ZrSe₂I₂ in C2/m was studied in DFT (LDA), where its minimum optical phonon frequency ω_min at the Γ point (imaginary modes negative) equals 46.65 1/cm.
BAl₄As₄Sb in I4̄m2 (+3% shear deformation between [100] and [001]) was studied in PET-OMAD-S+D3(BJ) (machine-learned potential), where its minimum optical phonon frequency ω_min at the Γ point (imaginary modes negative) equals 49.70 1/cm.
Ir2RhAl3 in Cmmm was studied in hybrid DFT (HSE06), where its minimum optical phonon frequency ω_min at the Γ point (imaginary modes negative) equals 114.4 1/cm.
Within DFT (r2SCAN), Mo₄CoNb in Cmm2 ((001) biaxial strain, ε = +0.8%) is found to have a minimum optical phonon frequency ω_min at the Γ point (imaginary modes negative) of -40.05 1/cm.
Rb4SSe in P4/mmm (+1% biaxial strain in the (001) plane) was studied in hybrid DFT (HSE06), where its minimum optical phonon frequency ω_min at the Γ point (imaginary modes negative) equals 44.52 1/cm.
Within hybrid DFT (HSE06), YLi₃As₂ in P3̄m1 is found to have a minimum optical phonon frequency ω_min at the Γ point (imaginary modes negative) of 129.8 1/cm.
Al5N2P2Sb in R3m (+2.25% uniaxial strain along [11-20]) was studied in DFT (r2SCAN), where its minimum optical phonon frequency ω_min at the Γ point (imaginary modes negative) equals 51.81 1/cm.
AlIn₂P₂As in Cm (under an applied pressure of 1 GPa) was studied in hybrid DFT (HSE06), where its minimum optical phonon frequency ω_min at the Γ point (imaginary modes negative) equals 47.58 1/cm.
Within DFT (LDA), Cs2NaInH6 in Fm-3m is found to have a minimum optical phonon frequency ω_min at the Γ point (imaginary modes negative) of 79.62 1/cm, a direction-averaged optical dielectric constant of 4.368, an orientationally averaged refractive index in the long-wavelength limit of 2.090 and a double refraction (n_e − n_o) of 0.000.
Within PET-OMat-S (machine-learned potential), ZnCuZrHf in P4mm is found to have a minimum optical phonon frequency ω_min at the Γ point (imaginary modes negative) of 102.5 1/cm.
Within DFT-PBEsol, AlGaInBN₄ in I4̄ is found to have a minimum optical phonon frequency ω_min at the Γ point (imaginary modes negative) of 188.9 1/cm, a direction-averaged optical dielectric constant of 6.153, an orientationally averaged refractive index in the long-wavelength limit of 2.481 and a double refraction (n_e − n_o) of 0.038.
Within MACE-MPA-0 (machine-learned potential), MoIr in Cmmm is found to have a minimum optical phonon frequency ω_min at the Γ point (imaginary modes negative) of -74.08 1/cm.
Within DFT-PBEsol, tetragonal silver indium disulfide (uniaxially strained by +1% along [100]) is found to have a minimum optical phonon frequency ω_min at the Γ point (imaginary modes negative) of 33.13 1/cm.
rhombohedral S in R-3 (at 2 GPa) was studied in vdW-DF3-opt1, where its minimum optical phonon frequency ω_min at the Γ point (imaginary modes negative) equals 129.2 1/cm.
Within PET-OMat-S (machine-learned potential), fluorite-type lutetium dihydride (+1.5% shear deformation between [001] and [110]) is found to have a minimum optical phonon frequency ω_min at the Γ point (imaginary modes negative) of 962.9 1/cm.
GaTiSi in Cmcm (under an applied pressure of 3 GPa) was studied in PET-OMat-S (machine-learned potential), where its minimum optical phonon frequency ω_min at the Γ point (imaginary modes negative) equals 102.9 1/cm.
Pt₂HfCa in P4/mmm was studied in DFT-PBEsol, where its minimum optical phonon frequency ω_min at the Γ point (imaginary modes negative) equals 76.56 1/cm, its 300 K lattice-scattering resistivity in the basal plane equals 12.82 uOhm cm, its c-axis electron-phonon resistivity at 300 K equals 18.38 uOhm cm, its electron-phonon coupling parameter equals 0.340 and its conduction-electron mean free path at 300 K equals 8.956 nm.
Within DFT (r2SCAN), RbCu2VS4 in Ama2 (+2.25% shear strain between [100] and [010]) is found to have a minimum optical phonon frequency ω_min at the Γ point (imaginary modes negative) of 48.75 1/cm.
Within PET-OMAD-S (machine-learned potential), primitive-mixed CuAu copper zinc tin sulphide ((001) biaxial strain, ε = -1.2%) is found to have a minimum optical phonon frequency ω_min at the Γ point (imaginary modes negative) of 65.28 1/cm.
Within DFT-PBEsol, CrWZr₄ in P4/mmm (using the Ta₄WCr cell parameters) is found to have a minimum optical phonon frequency ω_min at the Γ point (imaginary modes negative) of 47.53 1/cm.
Bi2VO5 in Cmc21 was studied in DFT-PBEsol, where its minimum optical phonon frequency ω_min at the Γ point (imaginary modes negative) equals 61.73 1/cm.
Within DFT-PBEsol, NbMoSi4 in C2/m is found to have a minimum optical phonon frequency ω_min at the Γ point (imaginary modes negative) of 196.1 1/cm, an electron-phonon coupling parameter of 0.235 and a conduction-electron mean free path at 300 K of 11.34 nm.
WMo2S4Te2 in Cm (-1% uniaxial strain along [010]) was studied in rVV10, where its minimum optical phonon frequency ω_min at the Γ point (imaginary modes negative) equals 84.51 1/cm.
Sr₂SF₂ in P3̄m1 was studied in DFT-PBEsol, where its minimum optical phonon frequency ω_min at the Γ point (imaginary modes negative) equals 103.3 1/cm, its direction-averaged optical dielectric constant equals 3.293, its Tr(κ_L)/3 at 300 K equals 5.514 W/(m K), its κ_L perpendicular to c at 300 K equals 5.356 W/(m K), its lattice contribution to the c-axis thermal conductivity at 300 K equals 5.831 W/(m K) and its average κ_L at 300 K (isotopically pure) equals 5.529 W/(m K).
Within r2SCAN+D3(BJ)-ATM, ThCa₂S₄ in Cmmm is found to have a minimum optical phonon frequency ω_min at the Γ point (imaginary modes negative) of 61.86 1/cm, a direction-averaged optical dielectric constant of 4.567 and an orientationally averaged refractive index in the long-wavelength limit of 2.137.
Within DFT-PBEsol, Zn₂CaPBr₃ in Pm is found to have a minimum optical phonon frequency ω_min at the Γ point (imaginary modes negative) of 39.72 1/cm, a direction-averaged optical dielectric constant of 5.123 and an orientationally averaged refractive index in the long-wavelength limit of 2.264.
Ti4Cr in I4/m was studied in DFT-PBEsol, where its minimum optical phonon frequency ω_min at the Γ point (imaginary modes negative) equals 63.15 1/cm.
ZrHfS₂Se₂ in Cm (uniaxially strained by +3% along [010], zero transverse strain) was studied in PET-MAD-S 1.6+D3(BJ) (machine-learned potential), where its minimum optical phonon frequency ω_min at the Γ point (imaginary modes negative) equals 61.43 1/cm.
In2Al3P2Sb3 in R3m (at 1 GPa) was studied in PET-OMat-S (machine-learned potential), where its minimum optical phonon frequency ω_min at the Γ point (imaginary modes negative) equals 30.64 1/cm.
Within hybrid DFT (HSE06), NaBO₂ (sodium metaborate) in Cmc2₁ (uniaxially strained by +1.5% along [010]) is found to have a minimum optical phonon frequency ω_min at the Γ point (imaginary modes negative) of 66.76 1/cm.
Within DFT-PBEsol, FeSi-type AlPt (+0.75% shear deformation between [110] and [001]) is found to have a minimum optical phonon frequency ω_min at the Γ point (imaginary modes negative) of 98.57 1/cm.
RbBr₃ (rubidium tribromide) in P1̄ was studied in hybrid DFT (HSE06), where its minimum optical phonon frequency ω_min at the Γ point (imaginary modes negative) equals 10.11 1/cm.